[PBEsol on HSE06 geometries] diamond-cubic germanium in Fd-3m, In_{Ge}-Va_{Ge} complex, at the measured lattice, charge -2, spin 1/2, about C2h symmetry, nucleus: Ge with 4 Ge at 2.44 to 2.46 Å, 2.46 Å from the atom with the most spin, mean of 4 alike (remark: probably depends on the cell's size; sensitive to the k-mesh; rough, as it's sensitive to the k-mesh; the isotropic part lacks core polarization): isotropic ⁷³Ge hyperfine coupling a = -2.58 MHz, axial ⁷³Ge hyperfine coupling b (A∥ = a + 2b) = -1.25 MHz